First-principles data

[r2SCAN + SOC] KNa(OH)2 (space group I4/mcm): r2SCAN gap with the coupling = 4.36 eV
[r2SCAN+rVV10] SrPtBi (space group P-6m2): absorption of a small sphere in water (400 to 700 nm) = 15 μm²/μm³, absorption of a small sphere in water (700 to 1350 nm) = 11 μm²/μm³
[HSE06] Ni3V2Se8 (space group Pbam): calculated band gap = 0.63 eV
[r²SCAN] Au₂Pt₂Sr₅ (space group Cmce): electrons per atom (filled shells, Pt 5d) = 9.5, band centre from the Fermi level (filled shells, Pt 5d) = -2.73 eV, electrons per atom (filled shells, Au 5d) = 9.9, band centre from the Fermi level (filled shells, Au 5d) = -4.71 eV